Computed values

When intact adsorbed acetylacetone (enol) on hydroxylated monoclinic HfO2(-111), with 2.3 terminal OH, 2.3 bridging OH and 2.3 H2O per nm² (coverage 0.76 per nm²) is calculated with r2SCAN on r2SCAN+rVV10 geometries (remark: at best metastable, as a reacted form is lower), the vacuum level with the adsorbate relative to that of the adsorbate-free surface is -1.09 eV.

When intact adsorbed GaCl3 on clean α-Al2O3(0001) slab (adsorbed at an areal density of 0.73/nm²) is calculated with r2SCAN on r2SCAN+rVV10 geometries, the vacuum level with the adsorbate relative to that of the adsorbate-free surface is 0.28 eV.

When intact adsorbed HfCp(NMe2)3 on bare Ge(100) in the p(2×2) buckled-dimer reconstruction (adsorbed at an areal density of 0.78/nm²) is calculated with r2SCAN on r2SCAN+rVV10 geometries (remark: partly dissociated, with a bond stretched by over 18%), the vacuum level with the adsorbate relative to that of the adsorbate-free surface is -1.47 eV.

When the adsorbed product of the step O-H* + VOCl3 → O-VCl3(OH)* on α-cristobalite SiO2(101) with 4.9 Q³ silanols/nm² (adsorbed at an areal density of 0.61/nm²) is calculated with r2SCAN on r2SCAN+rVV10 geometries (remark: the product may have lower forms), the vacuum level with the adsorbate relative to that of the adsorbate-free surface is 0.37 eV.